r2SCAN+rVV10 gives an unsupported (10$\bar{1}$0) slab of corundum-type α-Al$_2$O$_3$ (space group R$\bar{3}$c) containing 8 cation layers (indexed on a 4.8 × 4.8 × 13.0 Å cell, 2×1 cell, bare, doped with 1 Y for Al per 123 Å² cell, dopants in the middle layers) (remark: not checked against measurements) a ⟨ECoN⟩ of Y of 5.7, an average Y bond length of 2.190 Å, an average Bader charge on the yttrium atoms of 2.19 e and a change in bond vectors far from the dopant atoms (mean) of 0.03 Å.

r2SCAN+rVV10 gives a vacuum-separated Hf$_{0.5}$Zr$_{0.5}$O$_2$ (100) slab containing 6 cation planes and constructed from the non-centrosymmetric orthorhombic structure (space group Pca2_1) (polar axis c, Hf and Zr in alternate planes, 1×2 cell, bare, doped with 2 Y for Hf and 1 O vacancy per 51 Å² cell, dopants in the middle layers) (remark: not checked against measurements; the doped film is only metastable) a ⟨ECoN⟩ of Y of 5.95, an average Y bond length of 2.232 Å, an average Bader charge on the yttrium atoms of 2.21 e, a closest Y···Y contact distance of 3.70 Å, a distance from the O vacancy to the nearest Y atom of 2.09 Å and a change in bond vectors far from the dopant atoms (mean) of 0.13 Å.

r2SCAN+rVV10 gives a free-standing (001) film of 6 cation layers cut from polar orthorhombic (Pca21) HfO2 (polar axis c, 1×2 cell, with 2 × (OH⁻ added on the positive face and H⁺ added on the negative face), doped with 1 Y for Hf and 1 interstitial H per 52 Å² cell, dopants in the outermost cation layer at the polarization's negative face) (remark: not checked against measurements) a ⟨ECoN⟩ of Y of 5.1, an average Y bond length of 2.246 Å, an average Bader charge on the yttrium atoms of 2.25 e, a shortest yttrium–hydrogen distance of 3.21 Å and a change in bond vectors far from the dopant atoms (mean) of 0.01 Å.